Task: estimate the HSE06 ΔSCF on r2SCAN geometries result for W on Mo's site in 2H-MoS2 [P63/mmc] (2H polytype, at the measured lattice, charge 0, atom: S with 1 W at 2.40 Å and 2 Mo at 2.41 Å, 2.4 Å from the defect) (remark: such values missed their lab check, which had only other elements).
Answer: core-level S 2p binding-energy shift (relative to the perfect crystal) 0.06 eV

Q: What does r2SCAN ΔSCF give for the Ga–S complex (Ga_Si–S_O) in low quartz (SiO₂) (charge -1, atom: S with 1 Si at 2.04 Å and 1 Ga at 2.20 Å, part of the defect) (remark: such values missed their lab check, which had only other elements)?
A: The core-level S 2p binding-energy shift (relative to S on O's site at charge 0) is -1.50 eV, the initial-state part of the S 2p shift (relative to S on O's site at charge 0) is -1.35 eV and the final-state (screening) part of the S 2p shift (relative to S on O's site at charge 0) is -0.15 eV.

Q: What does HSE06 ΔSCF on r2SCAN geometries give for S on O's site next to a vacancy of O in wurtzite ZnO [P63mc] (charge 0, atom: S with 4 Zn at 2.24 to 2.27 Å, part of the defect) (remark: such values missed their lab check, which had only other elements)?
A: The core-level S 2p binding-energy shift (relative to S on O's site at charge 0) is -0.02 eV.